Simulation summary

- HfO2 (Pca21), vacancy of O next to interstitial H, charge -1, at a 4-fold site of O, C1 symmetry, local vibrational mode: the 3rd highest of 3: r²SCAN proportion of the vibrational mode's kinetic energy localised on the hydrogen of the defect 0.96
- monoclinic ZrO2 (P21/c), Si on Zr's site next to a vacancy of O, charge +2, at a 4-fold site of O and a 3-fold site of O, C1 symmetry, local vibrational mode: the 2nd highest of 2: r²SCAN (remark: may lie within the host's longitudinal optical band) proportion of the vibrational mode's kinetic energy localised on the silicon of the defect 0.31, mode kinetic energy fraction on O at 1.67 Å from the defect's Si 0.31, mode kinetic energy fraction on O at 1.66 Å from the defect's Si 0.12, fractional contribution to the mode's kinetic energy from the larger contributor of 2 oxygen atoms 1.69 Å from the defect's silicon 0.05, KE(O)/KE(mode) for O at 1.69 Å from defect Si (lower ratio of 2 such atoms) 0.04
- wurtzite gallium(III) nitride, nearest-neighbor Va_Ga–Al_Ga pair, charge -3, C1 symmetry, local vibrational mode: the 3rd highest of 5 found about its light atoms, in a phonon gap: r²SCAN mode kinetic energy fraction on N at 1.79 Å from the defect's Al 0.33, proportion of the vibrational mode's kinetic energy localised on the aluminum of the defect 0.30, mode kinetic energy fraction on the larger contributor of 2 nearby Ga atoms 0.10, modal KE fraction (nearby Ga, lower value of 2) 0.10, mode kinetic energy fraction on N at 1.90 Å from the defect's Al 0.03, mode kinetic energy fraction on N at 1.91 Å from the defect's Al 0.03
- zinc-blende indium(III) phosphide, nearest-neighbor O_P–Mg_In pair, charge 0, C3v symmetry, local vibrational mode: the 3rd highest of 4, shared by the defect's Mg and O, in a phonon gap: r²SCAN proportion of the vibrational mode's kinetic energy localised on the magnesium of the defect 0.45, proportion of the vibrational mode's kinetic energy localised on the oxygen of the defect 0.09, maximum kinetic energy distribution (KED) fraction among the 3 phosphorus atoms 2.60 Å from the defect's magnesium 0.06, fraction of the mode's kinetic energy on a P atom 2.60 Å from the defect's Mg atom (2nd largest fraction among 3 such atoms) 0.06, kinetic energy fraction of the mode localised on the 3rd largest contributor of the 3 P neighbours at 2.60 Å from the defect Mg 0.05, fraction of the mode's kinetic energy on an In atom 2.37 Å from the defect's O (largest fraction among 3 such atoms) 0.03